Calculated properties

Formula	Case	Functional	Remark	Result
carbon interstitial (C_i) in the vicinity of the SiO$_2$–4H-SiC(1$\bar{1}$00) interface	in SiO$_2$ (amorphous), d = 5.1 Å from interface 2, bonded neighbours 1 O + 1 Si and 1 O + 2 Si in charge states +2 and -2, respectively	r²SCAN	one site in one model; shallow levels aren't counted; includes a wider rearrangement of the stack; the defect moves or rebonds away from this site	stable charge with the Fermi level at the VBM of 4H-SiC 2 e; stable charge with the Fermi level at the CBM of 4H-SiC 0.00 e
InF$_3$ (01$\bar{1}$2) surface	ligand transfer F* + AlCl(CH3)2 → Cl* + AlF(CH3)2, which hands Cl to a top In atom (originally bonded to 6 F; already with 1 Cl in place of as many F), in-plane supercell area: 1.17 nm2	HSE06-D3(BJ)//r2SCAN+rVV10	not checked against measurements; other bonds change too	reaction energy (from the separated reactants to the separated products) -0.23 eV; reaction energy (from the separated reactants to the adsorbed products, before desorption) -2.49 eV; desorption energy of the gaseous product 2.26 eV
near-interface O interstitial in SiO$_2$/Si(001)	0.4 Å from interface 1 into the Si, q = +2: bonded to 2 Si, q = -2: bonded to 2 Si	HISS	one site in one model; includes a wider rearrangement of the stack; its rebonding leaves an atom further out short of a bond; the defect moves or rebonds away from this site; its depth differs with its charge; the same calculation in HSE06 missed its lab check	effective correlation energy U (charge 0) 6.29 eV
OH adsorbed on bare InAs(110)	coverage 0.64 per nm², intact	r2SCAN+rVV10	this method missed its lab check	adsorption energy (negative if bound) -2.25 eV